First-principles data

ωB97M-V//ωB97X-D3(BJ) run on Mn(CO)2 + I⁻ channel of DEA to gaseous MnI(CO)2 (remark: not checked against measurements) finished: thermochemical threshold at 0 K = 0.31 eV
ωB97M-V//ωB97X-D3(BJ) run on the gas-phase dissociative electron attachment e⁻ + SiMe(NCO) → Si(NCO) + CH3⁻ (remark: not checked against measurements) finished: thermochemical threshold at 0 K = 3.13 eV
r2SCAN-D4//ωB97X-D3(BJ) run on gas-phase dissociative ionization e⁻ + InH(OtBu) → In(OtBu)⁺ + H + 2 e⁻ (remark: not checked against measurements) finished: thermochemical threshold at 0 K = 9.09 eV
ωB97M-V//ωB97X-D3(BJ) run on gas-phase dissociative electron attachment e⁻ + TaEtCl → TaEt⁻ + Cl (remark: not checked against measurements; a ground state's spin is unsure) finished: thermochemical threshold at 0 K = 4.73 eV
r2SCAN-D4//ωB97X-D3(BJ) run on the gas-phase dissociative ionization e⁻ + TiCl(OH)3 → TiCl(OH)2 + OH⁺ + 2 e⁻ (remark: not checked against measurements) finished: thermochemical threshold at 0 K = 17.63 eV
PBE0-D3(BJ)//ωB97X-D3(BJ) run on Al(OSiH3) + Cl⁺ + 2e⁻ channel in the electron ionization of gas-phase AlCl(OSiH3) (remark: not checked against measurements) finished: thermochemical threshold at 0 K = 16.04 eV
B2GP-PLYP-D3(BJ)//ωB97X-D3(BJ) run on ionizing electron–CO(OH)2 collision producing HOCO + OH⁺ + 2e in the gas phase, parent molecule: carbonic acid (remark: this method's mean absolute error is over its lab check's limit) finished: thermochemical threshold at 0 K = 17.63 eV
r2SCAN-D4//ωB97X-D3(BJ) run on the gas-phase ion-pair formation e⁻ + CoOCl → CoO⁺ + Cl⁻ + e⁻ (remark: not checked against measurements) finished: thermochemical threshold at 0 K = 9.33 eV
r2SCAN-D4//ωB97X-D3(BJ) run on gas-phase dissociative electron attachment e⁻ + SnMe3(NHMe) → SnMe3⁻ + NHMe (remark: not checked against measurements) finished: thermochemical threshold at 0 K = 1.17 eV
B2GP-PLYP-D3(BJ)//ωB97X-D3(BJ) run on gas-phase dissociative ionization e⁻ + GaBr3(OMe2) → GaBr2(OMe2)⁺ + Br + 2 e⁻ (remark: not checked against measurements) finished: thermochemical threshold at 0 K = 10.18 eV
PBE0-D3(BJ)//ωB97X-D3(BJ) run on dissociative electron attachment to gas-phase Zn(O2CH)2 yielding rearranged Zn(O2CH)⁻ and O2CH (remark: not checked against measurements) finished: thermochemical threshold at 0 K = 2.39 eV
r2SCAN-D4//ωB97X-D3(BJ) run on gas-phase dissociative electron attachment e⁻ + Ru(cod)(CO) → Ru(cod)⁻ + CO, cod: 1,5-cyclooctadiene (remark: not checked against measurements) finished: thermochemical threshold at 0 K = 1.87 eV
ωB97M-V//ωB97X-D3(BJ) run on gas-phase ion-pair formation e⁻ + TaCl4(StBu) → TaCl4⁻ + StBu⁺ (rearranged) + e⁻ (remark: not checked against measurements; a ground state's spin is unsure) finished: thermochemical threshold at 0 K = 6.97 eV
r2SCAN-D4//ωB97X-D3(BJ) run on the gas-phase dissociative ionization e⁻ + GeHBr → GeBr⁺ + H + 2 e⁻ (remark: not checked against measurements) finished: thermochemical threshold at 0 K = 10.09 eV
ωB97M-V//ωB97X-D3(BJ) run on CN + Br⁻ channel of DEA to gaseous BrCN, parent molecule: cyanogen bromide (remark: not checked against measurements) finished: thermochemical threshold at 0 K = 0.72 eV
ωB97M-V//ωB97X-D3(BJ) run on the gas-phase dissociative ionization e⁻ + FeI2(CO) → FeI(CO) + I⁺ + 2 e⁻ (remark: not checked against measurements; includes a large, rough spin-orbit shift) finished: thermochemical threshold at 0 K = 12.57 eV
r2SCAN-D4//ωB97X-D3(BJ) run on the gas-phase dissociative ionization e⁻ + TiCl3(NSi2H6) → TiCl2(NSi2H6) + Cl⁺ + 2 e⁻ (remark: not checked against measurements) finished: thermochemical threshold at 0 K = 17.36 eV
CCSD(T)//ωB97X-D3(BJ) run on gas-phase dissociative ionization e⁻ + LaMeCl2 → LaCl2 + CH3⁺ + 2 e⁻ (remark: not checked against measurements) finished: thermochemical threshold at 0 K = 12.57 eV
ωB97M-V//ωB97X-D3(BJ) run on Fe(CO)⁺ + CO + 2e⁻ channel in electron ionization of gas-phase Fe(CO)2 (remark: not checked against measurements; unsure, as CCSD(T) disagrees) finished: thermochemical threshold at 0 K = 7.75 eV
B2GP-PLYP-D3(BJ)//ωB97X-D3(BJ) run on polar dissociation of an isolated CHF2CF2CHF2 molecule to CHF2CF2CF2⁺ and H⁻ by electron impact, parent molecule: 1,1,2,2,3,3-hexafluoropropane (remark: not checked against measurements) finished: thermochemical threshold at 0 K = 12.67 eV
ωB97M-V//ωB97X-D3(BJ) run on polar dissociation of an isolated BrF5 molecule to BrF4⁺ and F⁻ by electron impact (remark: not checked against measurements) finished: thermochemical threshold at 0 K = 9.84 eV
r2SCAN-D4//ωB97X-D3(BJ) run on the gas-phase dissociative ionization e⁻ + AlHF → AlF + H⁺ + 2 e⁻ (remark: not checked against measurements) finished: thermochemical threshold at 0 K = 15.24 eV
CCSD(T)//ωB97X-D3(BJ) run on gas-phase dissociative ionization e⁻ + MoMeCl3 → MoMeCl2⁺ + Cl + 2 e⁻ (remark: not checked against measurements) finished: thermochemical threshold at 0 K = 12.11 eV
r2SCAN-D4//ωB97X-D3(BJ) run on RuCl2Br + Br⁺ + 2e⁻ channel in the electron ionization of gas-phase RuCl2Br2 (remark: not checked against measurements) finished: thermochemical threshold at 0 K = 13.96 eV